Calculated properties

acac ligand loss from Al(C₂H₅)₂(acac)* to give Al(C₂H₅)₂* and acac* on IrAl(110) with Al/Ir termination, acac: acetylacetonate by rev-vdW-DF2 (remark: this method missed its lab check; a bond is so stretched that an adsorbate may be little more than its pieces; the barrier may be far too high, as the path may not begin at the reactant's lowest pose) => activation barrier from the adsorbed reactant 0.87 eV
decomposition of the OH adsorbate to H and O adatoms on aluminum-terminated Al₃Ti(110) by r2SCAN+rVV10//rev-vdW-DF2 (remark: the same calculation in rev-vdW-DF2 missed its lab check) => activation barrier from the adsorbed reactant 0.64 eV
reaction Hacac* → acac* + H* on Si-terminated IrSi(011) (axes b < a < c), Hacac: acetylacetone (enol), acac: acetylacetonate by rev-vdW-DF2 (remark: this method missed its lab check) => activation barrier from the adsorbed reactant 0.30 eV, energy of the transition state relative to the gas-phase reactant -1.43 eV
cyclo[CH₂CH₂CH₂CHCH]* → cyclo[CH₂CH₂CHCHCH]* + H* on Ru(101̄5) by optB88-vdW//rev-vdW-DF2 (remark: the same calculation in rev-vdW-DF2 missed its lab check) => activation barrier from the adsorbed reactant 0.21 eV, energy of the transition state relative to the gas-phase reactant -1.70 eV
loss of one H atom from adsorbed CH₃CH₂CH₂CH to the Al/Sc-terminated Al₃Sc(111) surface, leaving CH₃CH₂CH₂C* and H* by r2SCAN+rVV10//rev-vdW-DF2 (remark: the same calculation in rev-vdW-DF2 missed its lab check) => activation barrier from the adsorbed reactant 1.36 eV
reaction Mo((CH3)3CN)2* → Mo(CH3C(CH2)(CH3)N)((CH3)3CN)* + H* on Mo(111) by r2SCAN+rVV10//rev-vdW-DF2 (remark: the same calculation in rev-vdW-DF2 missed its lab check) => activation barrier from the adsorbed reactant 0.83 eV
the reaction Ni(CH2CHCH2)2* → Ni(CH2CHCH2)(CH2CCH2)* + H* on Si-terminated NiSi2(111) by optB88-vdW//rev-vdW-DF2 (remark: the same calculation in rev-vdW-DF2 missed its lab check; the barrier may be too low, as DFT didn't follow the whole path) => activation barrier from the adsorbed reactant 1.45 eV, energy of the transition state relative to the gas-phase reactant -1.53 eV
splitting of chemisorbed SiClCH₃ into adsorbed SiCH₃ and a chlorine adatom on Si-terminated MoSi₂(112) with the tetragonal structure by optB88-vdW//rev-vdW-DF2 (remark: the same calculation in rev-vdW-DF2 missed its lab check) => activation barrier from the adsorbed reactant 0.33 eV